Calculated properties

Calculations on ZnHfF₆ (C2/m, no. 12) with r²SCAN yield an average volume per atom of 15.3 Å^3/atom.

With r²SCAN+rVV10, we obtain for Hg3Se2Cl2 (I213) a hole effective mass in the heaviest direction of 2.02 m_0, a splitting between the top two valence bands at the VBM of 0.09 eV, a closest approach in energy of the next band to the lowest conduction band in the vicinity of the CBM of 0.59 eV, a smallest separation ΔE_min to the next band for near-edge hole states of 0.00 eV and an averaged effective mass of the heavier carrier type (electron or hole) of 2.02 m_0.